DFT results

interstitial O in non-crystalline In-Zn oxide of metal ratio In:Zn = 1:3, at a site where it rests at charge 0 as a peroxide ion, with O bonded to Zn at 2.07 Å, In at 2.28 Å, In at 2.41 Å, and O bonded to Zn at 2.05 Å, Zn at 2.10 Å, In at 2.22 Å by DD-PBE0 (remark: a learned potential made the glass; not checked against measurements, and a related check on crystals missed; a single hole may be bound too weakly; one site in one model; includes a lasting rearrangement of the glass) → (-/0) defect level below the bottom of the conduction band 0.91 eV, acceptor ionization energy (-/0) 1.77 eV
monolayer MoS2, after adsorbing 8.6 Cl per nm², 1.40 nm² cell by r²SCAN+rVV10 (remark: a rebuilt layer, which a real surface needn't reach; from a provisional projection) → mean Mo–S back-bond ICOHP on the unmodified surface (bonds that stay intact, surface Mo later lifted and bonded to 5 added Cl) -3.46 eV, ICOHP on the modified surface averaged over the intact backbonds to S neighbors of a raised surface Mo bearing 5 added Cl -3.11 eV
dissociative attachment process e + BOBr → O⁻ + BBr in the gas phase by ωB97M-V//ωB97X-D3(BJ) (remark: not checked against measurements) → thermodynamic threshold energy at 0 K 6.84 eV
Si in Fd-3m, #227, In on Si's site at the 90° Shockley partial, Burgers vector 1/6⟨112⟩, line along ⟨110⟩, glide plane (111), core structure: glide set, with the single-period reconstruction, one defect per 15.4 Å of line by HSE06 on r²SCAN geometries (remark: the same calculation in r2SCAN missed its lab check) → dislocation binding energy of the defect with charge -1, positive if attractive 0.74 eV, dislocation binding energy of the defect with charge 0, positive if attractive 0.77 eV